| formula | symmetry | system | method | remark | result |
|---|---|---|---|---|---|
| Cu2HgSiSSe3 | Cm, monoclinic | - | mBJ | - | mean electron effective mass 0.16 m_e |
| ZrCl4 | I-42m | at 2 GPa | r2SCAN+D3(BJ) | without LO-TO splitting | highest zone-center phonon frequency 414 cm-1 |